crystal	space group	case	experiment	method	remark	result
BaSi(PO4)2	C2/m	Nb_{Si}	-	r2SCAN with HSE06 band edges	-	E_ZPL (electron capture, initial charge +1) 3.74 eV
C5H9N2NaO6	P-1	-	-	r2SCAN+rVV10 shifted to the HSE06 gap	-	theoretical absorption edge offset above Eg 0.23 eV
Ca2IrPd3As4	P-4m2	Ir-193 Mossbauer data	-	r²SCAN	-	Ir quadrupole splitting -1.68 mm/s; EFG tensor eigenvalue Vzz for Ir -10.9 ×10²¹ V/m²; ηQ(Ir) 0.00
Sc2Fe3Si	R-3m	-	-	r2SCAN + spin-orbit coupling	-	magnetocrystalline anisotropy coefficient 0.54 MJ/m³; magnetic anisotropy ΔE 0.097 meV per magnetic atom
V2MoSe6	C2/m	-	-	r2SCAN + spin-orbit coupling	-	orbital moment of V with magnetisation in the [0.69 0 1] direction -0.008 μ_B
V3TeBr4Cl3	P1	-	-	r2SCAN+U+rVV10	-	E_VBM − E_VBM(opposite spin) 0.32 eV; onset of opposite-spin states above the bottom of the conduction band 1.30 eV
Cu2HgSiS4	I-42m	-	-	r²SCAN	-	EFG tensor eigenvalue Vzz for Hg 16.5 ×10²¹ V/m²; ηQ(Hg) 0.00
Fe9ZnSi2	I4/mmm	-	-	r2SCAN + spin-orbit coupling	-	zinc orbital moment m_orb for S ∥ c -0.002 μ_B; silicon orbital moment m_orb for S ∥ c -0.002 μ_B; m_orb(Zn) for M ∥ a -0.002 μ_B; m_orb(Si) for M ∥ a -0.003 μ_B
YOsGeSi	P21/m	-	-	r²SCAN	-	EFG tensor eigenvalue Vzz for Os -13.2 ×10²¹ V/m²; ηQ(Os) 0.32; size of the Os NMR quadrupolar coupling CQ 274 MHz; position of the highest-frequency peak in the osmium NQR spectrum 139 MHz
Ag2CoCr2S6	C2/m	-	-	r2SCAN + spin-orbit coupling	-	orbital magnetic moment of chromium with spins along [3 0 −4] -0.023 μ_B; m_orb(Cr) for M ∥ b -0.019 μ_B
LiCa2C3H	P4/mbm	P_{C}, 4g (0.36, 0.86, 0)	-	DD-RSH-CAM	-	(1+/1-) CTL above the VBM 0.89 eV; (1+/1-) CTL below the CBM 1.44 eV
Rb3VO(CO3)(O2)2	Cm	300 K	-	r²SCAN	-	100 × τ_4ph⁻¹/τ_total⁻¹ for heat-carrying modes 14; 100 × κC/(κP + κC) 22
AgCuF6	P312	-	-	r²SCAN	-	largest gap in the phonon spectrum 18 cm⁻¹
ordered Bi2Te1.5S1.5	R3m	positive charge carriers (holes)	-	r2SCAN + spin-orbit coupling	The undoped crystal's own electrons and holes change the coefficient by 10 μV/K or more up to 10¹⁹ per cm³ at 300 K, up to 10²⁰ at 600 K and up to 10²⁰ at 900 K, and the second set's often at heavier doping and lower temperature too. Those values, of which some even have their sign reversed, hang on the gap, and on giving electrons and holes the same relaxation time. r2SCAN usually makes a gap too narrow. HSE06 gives these bands a gap of 0.03 eV	(S²σ/τ)_max at T = 600 K subject to abs(S) ≥ 100 μV/K 7.9 ×10¹⁰ W/(m K² s)
Zr5Os4Ag	P4/mmm	neutral V_{Zr}, 2g site at (0, 0, 0.39), under Zr-rich conditions	-	r²SCAN	ends as Ag on Zr's site beside a vacancy of Ag	variation of the total magnetic moment 0.0 μ_B
Rb2IrNb3O12	R-3m	-	-	r²SCAN	-	stiffness constant D in the magnon dispersion E = Dq² 250 meV Å²; Aex 0.71 pJ/m
Ag3ZrF8	Pm-3m	-	-	r²SCAN	-	stiffness constant D in the magnon dispersion E = Dq² 431 meV Å²; Aex 1.1 pJ/m
silver(100)/1L-WSSe (Se side down)	-	-	-	r2SCAN+rVV10	-	change in vacuum level upon adsorption of the 2D material 0.516 eV
chalcopyrite CuInS2	I-42d	-	band gap = 1.53 eV (chalcopyrite, 300 K)	GW (G0W0@r2SCAN)	-	theoretical bandgap energy 0.99 eV
trigonal silica(01-11) covered by cubic TiW(100) [bcc (100)]	-	-	-	r2SCAN+rVV10	-	interface dipole (ID) -0.19 eV
CrMnRhGe	F-43m	-	-	r²SCAN	-	elastic shear modulus 42.4 GPa; tensile modulus 116 GPa; universal elastic anisotropy index 12
AuRhCl4	C2/c	-	-	r2SCAN+rVV10	-	EFG tensor eigenvalue Vzz for Au -38.2 ×10²¹ V/m²; ηQ(Au) 0.06; size of the Au NMR quadrupolar coupling CQ 505 MHz; position of the highest-frequency peak in the gold NQR spectrum 253 MHz
Pd2AuIn2	P4/mbm	-	-	r²SCAN	-	size of the Au NMR quadrupolar coupling CQ 224 MHz; position of the highest-frequency peak in the gold NQR spectrum 112 MHz
Ba3CeFe2O8	P-3m1	-	-	r2SCAN + spin-orbit coupling	-	magnetocrystalline anisotropy coefficient 0.18 MJ/m³; magnetic anisotropy ΔE 0.14 meV per magnetic atom
Ca2TeO5	C2/c	-	-	r²SCAN	-	hole polaron effective mass 6.2 mₑ
Ca12Zn6Sn	Im-3	-	-	r²SCAN	-	number of interstitial electrons per formula unit 0.48
Ti2NiPt	P4/mmm	-	-	r²SCAN	-	max. magnon speed 11 km/s
BaU2S5	I4/mcm	-	-	r²SCAN	-	net spin moment 0.50 μ_B/atom
YCo4Si2	P42/mnm	-	-	r2SCAN + spin-orbit coupling	-	yttrium orbital moment m_orb for S ∥ c -0.014 μ_B; silicon orbital moment m_orb for S ∥ c -0.003 μ_B; m_orb(Y) for M ∥ a -0.009 μ_B; m_orb(Si) for M ∥ a -0.002 μ_B
Mg6Pt2Ag	P-3m1	-	-	r²SCAN	-	EFG tensor eigenvalue Vzz for Pt -2.96 ×10²¹ V/m²; ηQ(Pt) 0.00
tolovkite (IrSbS)	-	-	-	r²SCAN	-	EFG tensor eigenvalue Vzz for Ir -3.56 ×10²¹ V/m²; ηQ(Ir) 0.00; size of the Ir NMR quadrupolar coupling CQ 70.3 MHz; position of the highest-frequency peak in the iridium NQR spectrum 35.2 MHz
Y2Fe2Si2C	C2/m	-	-	r2SCAN + spin-orbit coupling	-	magnetic anisotropy ΔE 0.028 meV per magnetic atom